Calculated properties

1. LiH$_6$AsO$_6$ [P3], gap: HSE06, wavelength: 589, thickness: 500: r2SCAN+rVV10 with independent particles and HSE06's gap, at 589 nm n at 589 nm (for ħω < direct E$_g$) 1.67, Δn at 589 nm (for hν < direct E$_g$) 0.025
2. BiSb$_3$O$_8$ [C2], gap: HSE06, wavelength: 589, thickness: 500: r2SCAN+rVV10 with independent particles and HSE06's gap, at 589 nm n at 589 nm (for ħω < direct E$_g$) 2.23, Δn at 589 nm (for hν < direct E$_g$) 0.106
3. Al$_3$RhO$_6$ [R$\bar{3}$], gap: HSE06, wavelength: 589, thickness: 500: r2SCAN+rVV10 with independent particles and HSE06's gap, at 589 nm n at 589 nm (for ħω < direct E$_g$) 2.03, Δn at 589 nm (for hν < direct E$_g$) 0.004
4. MgCdI$_4$ [Cm], gap: HSE06, wavelength: 589, thickness: 500: r2SCAN+rVV10 with independent particles and HSE06's gap, at 589 nm n at 589 nm (for ħω < direct E$_g$) 2.05, Δn at 589 nm (for hν < direct E$_g$) 0.049
5. Lu$_2$TaO$_4$(AsO$_4$) [I$\bar{4}$], gap: HSE06, wavelength: 589, thickness: 500: r2SCAN with independent particles and HSE06's gap, at 589 nm n at 589 nm (for ħω < direct E$_g$) 2.02, Δn at 589 nm (for hν < direct E$_g$) 0.073
6. KZn2PS [I4mm], gap: G0W0, wavelength: 589, thickness: 500: r2SCAN with independent particles and G0W0's gap, at 589 nm n at 589 nm (for ħω < direct E$_g$) 2.49, Δn at 589 nm (for hν < direct E$_g$) 0.166
7. tetragonal CsPb$_2$Br$_5$, gap: HSE06, wavelength: 589, thickness: 500: r2SCAN+rVV10 with independent particles and HSE06's gap, at 589 nm n at 589 nm (for ħω < direct E$_g$) 2.25, Δn at 589 nm (for hν < direct E$_g$) 0.100
8. (P$_4$S$_4$)(NH$_3$)$_2$ [P1], gap: HSE06, wavelength: 589, thickness: 500: r2SCAN+D4 with independent particles and HSE06's gap, at 589 nm n at 589 nm (for ħω < direct E$_g$) 2.24, Δn at 589 nm (for hν < direct E$_g$) 0.087
9. ZrVF$_6$ [Fm$\bar{3}$m], gap: HSE06, wavelength: 589, thickness: 500: r2SCAN+U with independent particles and HSE06's gap, at 589 nm n at 589 nm (for ħω < direct E$_g$) 1.58, Δn at 589 nm (for hν < direct E$_g$) 0.004
10. orthorhombic LiGaS$_2$, gap: G0W0, wavelength: 589, thickness: 500: r2SCAN+rVV10 with independent particles and G0W0's gap, at 589 nm n at 589 nm (for ħω < direct E$_g$) 2.15, Δn at 589 nm (for hν < direct E$_g$) 0.016
11. Hg$_2$PtI$_6$ [P$\bar{1}$], gap: HSE06, wavelength: 589, thickness: 500: r2SCAN with independent particles and HSE06's gap, at 589 nm n at 589 nm (for ħω < direct E$_g$) 2.89, Δn at 589 nm (for hν < direct E$_g$) 0.430
12. Ca$_2$HfO$_4$ [P2$_1$/c], gap: HSE06, wavelength: 589, thickness: 500: r2SCAN+rVV10 with independent particles and HSE06's gap, at 589 nm n at 589 nm (for ħω < direct E$_g$) 1.91, Δn at 589 nm (for hν < direct E$_g$) 0.035